Calculated properties

- VFe₂NiPt₂ [I4mm]: r²SCAN (remark: doubtful: it includes the strain energy of another functional's geometry) energy of mixing from VFe2Pt3 and VFe2Ni3 in the P4/mmm structure -8.292 meV/atom